Calculated properties

When MgHg₅S₂Te₄ (P3m1) ((0001) plane strained biaxially by +2.4%) is calculated with N12-SX, the calculated E_g is 0.00 eV.
When CdPb2Br6 (R-3m) is calculated with HSE06, the calculated E_g is 3.33 eV.
When NaH (P6₃/mmc) is calculated with HSE06, the calculated E_g is 4.29 eV.
We ran r²SCAN on Ti4BC (Imma) and found that its calculated E_g is 0.00 eV.
We ran TASK on Ge2TeSe (P4/mmm) (-1% uniaxial strain along [110]) and found that its calculated E_g is 0.00 eV.
We ran HSE06 on RbTlZn₂Sb₂ (P-3m1) and found that its calculated E_g is 0.70 eV.
When K2ScTlCl6 (R3) is calculated with r²SCAN, the calculated E_g is 3.93 eV.
When CsAgCdSe2 (I-4m2) is calculated with evGW0@r2SCAN, the calculated E_g is 2.01 eV.
When SnSiTe₃ (P-31m) ((0001) plane strained biaxially by -0.75%) is calculated with optB88-vdW, the calculated E_g is 0.00 eV.
We ran HSE06+D3 on Hf₂ZrSn₂Se₁₀ (P-3m1) (+2% (0001) biaxial strain, out-of-plane dimension fixed) and found that its calculated E_g is 1.25 eV.
We ran LDA on CrPt₅P (P4/mmm) (AFM, alternating (110) planes) and found that its calculated E_g is 0.00 eV.
When Hf₂ZnC (P6₃/mmc) is calculated with PBEsol, the calculated E_g is 0.00 eV.
When ZrCoSi (Pnma) (+2.4% biaxial strain in the (010) plane) is calculated with AM05, the calculated E_g is 0.00 eV.
When WNi₄Al (F-43m) is calculated with vdW-DF-cx, the calculated E_g is 0.00 eV.
When Ta₂Co₆B (Fm-3m) (ferromagnetic configuration) is calculated with HSE06, the calculated E_g is 0.00 eV.
When Na5H4F (R-3m) is calculated with HSE06, the calculated E_g is 4.75 eV.